Al$_6$PtNi$_6$SrO$_{18}$ [R$\bar{3}$] was studied in HSE06 hybrid DFT, where its net magnetic moment μ equals 0.00 Bohr magnetons per atom.
Within r2SCAN meta-GGA, Mo$_2$TiN$_4$ [C2/m] is found to have a ΔE$_f$ of -0.81 eV per atom.
Within r2SCAN+U, TiFe$_2$BaO$_6$ [Cm] is found to have a calculated direct band gap of 1.34 eV.
Mn2Pd3S6 [Im-3m] was studied in r2SCAN meta-GGA, where its calculated bandgap energy equals 0.00 eV.